DFT results

With PET-MAD-S 1.6 (machine-learned potential), we obtain for SnGe7Si4 [P3m1] an E_f of 0.1 eV/atom. Calculations on In3GaAs2Sb2 [Cm] with PET-OMat-S+D3(BJ) (machine-learned potential) yield a mean atomic volume of 30 A^3/atom. Calculations on AlB3N4 [P-43m] (under uniaxial strain of +3% in the [111] direction, other dimensions fixed) with GGA-PBEsol yield a strain energy of 12.71 meV atom⁻¹ and a σ_uniaxial (tensile > 0) of 19.17 GPa. With r²SCAN, we obtain for ScZrW4 [F-43m] (-2.25% biaxial strain in the (111) plane, other dimensions held) a ⟨d_NN⟩ of 2.787 Å, a smallest first-neighbour distance of tungsten of 2.627 Å and a maximum first-shell W–neighbour separation r_max of 2.677 Å. Calculations on Ca2La2Ir [P4/mmm] with HSE06 yield an electronic density of states near the Fermi level (within about 0.4 eV) of 0.737 states/eV per atom and a largest normal-mode wavenumber at the simulation cell's Brillouin-zone center of 218.2 cm-1. With HSE06, we obtain for ScInAl2N4 [R-3m] a theoretical E_g of 2.7 eV. Calculations on HfAs [P4/nmm] with GGA-PBEsol yield an electronic density of states near the Fermi level (within about 0.2 eV) of 0.436 states/eV per atom, an average v_F of 6.377 10⁵ m/s, a direction-averaged ω_p of 5.252 eV, an unscreened plasma energy in the basal plane of 5.937 eV, an intraband plasma energy for polarisation parallel to the c axis of 3.499 eV and a ⟨ρλ⟩ (orientational average) of 12.41 10⁻¹⁶ Ω m². Calculations on CrCu3Se4 [P-43m] with MS-B86bl yield a theoretical E_g of 0.0 eV. Calculations on SrPdBr6 [R-3m] with PET-MAD-S 1.6+D3(BJ) (machine-learned potential) (remark: doubtful: it relaxed to a cell whose proportions differ from the given one's by over 8%) yield an incompressibility of 17 GPa. Calculations on ZnSiN2 [I-42d] (+2.4% biaxial strain in the (001) plane) with PET-OMAD-S (machine-learned potential) yield a mean phonon thermal conductivity κ_ph at a temperature of 300 K of 35.60 W/(m·K), a phonon thermal conductivity perpendicular to the c-axis at 300 K of 35.58 W/(m·K), a lattice contribution to the c-axis thermal conductivity at 300 K of 35.64 W/(m·K) and a directionally averaged lattice thermal conductivity at 300 K without isotope scattering of 37.08 W/(m·K). Calculations on Sc2AlGa [P4/mmm] with PET-OMAD-S (machine-learned potential) yield an incompressibility of 78 GPa. Calculations on CuSn2GaO4 [C2/m] with HSE12s yield an incompressibility of 67 GPa.